DFT results

formula	case	theory	density of states within about 0.4 eV of the Fermi energy [states/eV per atom]	spin polarization P close to the Fermi level [%]	net spin magnetisation per cell [μB]	highest spin moment of any atom [μB]
TiV2Se6	neutral point defect Vac(Se) (next to 2 Ti and 1 V) in a sheet, calculated in a cell of 27 atoms	r²SCAN	0.303	74.15	8	1.551